r²SCAN predicts that wolframite-type ScTaO₄ in P2/c has a theoretical band gap of 4.7 eV.